{"formula": "Ga2AlBN4", "sg": "P-42m", "case": "shear strain of +0.75% between the [100] and [001] directions", "xc": "SCAN+rVV10", "strain-induced change in total energy [meV/atom]": 0.364, "shear stress [GPa]": 1.685}
{"formula": "CaCd2In", "sg": "Fm-3m", "xc": "PBEsol", "electronic density of states near the Fermi level (within about 0.2 eV) [states/eV per atom]": 0.349, "G_VRH [GPa]": 13.14, "Young's modulus (Voigt–Reuss–Hill average) [GPa]": 35.96, "elastic stiffness constant C11 [GPa]": 51.40, "elastic stiffness constant C12 [GPa]": 42.42, "elastic stiffness constant C44 [GPa]": 25.97}
{"formula": "MgAgSe2O6", "sg": "C2/m", "case": "+2.4% strain along the [100] axis, no transverse cell relaxation", "xc": "HSE12", "computed energy band gap [eV]": 0.0}
{"formula": "CsRbPbBrI3", "sg": "Imm2", "xc": "r2SCAN+SOC", "direction-averaged hole mass mh (harmonic mean) [m_e]": 0.286}
{"formula": "hexagonal actinium oxide", "sg": "P-3m1", "case": "at 8 GPa", "xc": "r2SCAN", "a-axis length [Å]": 4.050, "c-axis lattice parameter [Å]": 6.023, "theoretical density [g/cm^3]": 9.743, "mean nearest-neighbour (NN) spacing [Å]": 2.496, "experimental value": "Ac2O3 (hexagonal La2O3 type, P-3m1) at ambient pressure: a = 4.07, c = 6.29 Å (X-ray diffraction), density = 9.19 g/cm³ (X-ray diffraction)"}
{"formula": "RbFeSe2", "sg": "C2/c", "case": "ε_biax = -0.8% in the (010) plane", "xc": "HSE06", "computed energy band gap [eV]": 2.2}
{"formula": "PbZnSe2", "sg": "Pmn2_1", "xc": "PBEsol", "heat of formation [eV atom⁻¹]": -0.5}
{"formula": "La3Y2LuSb3As3", "sg": "Cm", "xc": "r2SCAN+rVV10", "heat of formation [eV atom⁻¹]": -1.6}